Crystal	System	Functional	Remark	Result
amorphous InGaZnO4 with a low mass density of 5.24 g cm⁻³	O atom (bonded to 1 In, 1 Ga and 1 Zn; 2.98 Å from the defect) at interstitial H (charge +1; as a hydroxyl; nearest metals Ga at 2.4 Å, In at 2.6 Å, Zn at 3.2 Å, Zn at 3.4 Å and Ga at 3.8 Å)	LAK on r2SCAN geometries	such values missed their lab check; a learned potential made the glass; the structure isn't a minimum in HSE06	¹⁷O quadrupolar coupling constant C_Q 5.54 MHz
alpha-Al2O3	C-O pair (C_Al–O_i), charge +1, C1 symmetry, local vibrational mode: the 2nd highest of 4, shared by the defect's C and O	HSE06 at r2SCAN's lattice	its lab check passed, but had no case like this	harmonic frequency ω 1160 cm⁻¹
clean Cu(111) surface	reaction Hf(MeCp)2Me(OMe) → Hf(MeCp)2(OMe)* + Me* (Hf(MeCp)2Me(OMe) = methoxo(methyl)bis(methylcyclopentadienyl)hafnium) at a full inhibitor layer of ethanol (bound by EtOH → C2H5O* + ½ H2; 4.7 per nm²), 1.48 nm² supercell, gas pressure 10 Pa	transition-state theory on rev-vdW-DF2//r2SCAN+rVV10	not checked against measurements; a product has no bond to the surface, and might desorb; no saddle was found; the inhibitors move aside, over an unknown barrier; the product can fall back, so it assumes a further step that takes 1 s; the products lie above the transition state; with estimated vibrations	lg(r_net / s⁻¹) per site, competing pathways excluded, T = 150 °C -26.9; lg(r_net / s⁻¹) per site, competing pathways excluded, T = 250 °C -24.7; lg(r_net / s⁻¹) per site, competing pathways excluded, T = 350 °C -23.1
a free-standing (101) film of 7 cation layers cut from non-polar orthorhombic (Pbcn) HfO2	indexed on a 4.9 × 5.7 × 5.2 Å cell, bare	HSE06 on r2SCAN+rVV10 geometries	this method missed its lab check; the k-mesh can miss a band edge	ionisation energy from the bulk band edge (face with the higher vacuum level) 7.84 eV; ionization energy from the bulk VBM at the surface with the lower vacuum level 7.51 eV
OH adsorbate on β-phase Si3N4(0001) with 6.0 F and 6.0 NH per nm²	intact molecule, surface coverage 0.67 nm^-2	rev-vdW-DF2//r2SCAN+rVV10	not checked against measurements; the gap nearly closes, so it's sensitive to the cell and method; a bond of the surface opens	E_slab+ads − E_slab − E_ads,free -1.15 eV
the gas-phase reaction MoCl(OH)4 → Mo(OH)4 + Cl	-	PBE0-D3(BJ)	-	bond dissociation enthalpy, ΔH_298 320.6 kJ/mol; entropy of reaction at 298 K and 1 bar 154 J/(mol K)
aqueous equilibrium [MnCl3(H2O)2]⁻ + Cl⁻ ⇌ [MnCl4]²⁻ + 2 H2O	-	r2SCAN-D4/SMD//B3LYP-D4 with 12 explicit outer waters	the same calculation in ωB97M-V/SMD missed its lab check; the method's mean absolute error on like measurements is 1.9 log units	log10 of the stability constant at 25 °C -4.6
otherwise H-terminated Ge(110)	reaction SiH2Cl* + H* → SiH2* + HCl(g) (elimination from an adsorbed fragment; the group's Cl leaves with the other site's H) at two bonded surface atoms (Ge-SiH2Cl and Ge-H), 1.36 nm² surface cell	RPBE//r2SCAN+rVV10	not checked against measurements	forward activation energy 1.95 eV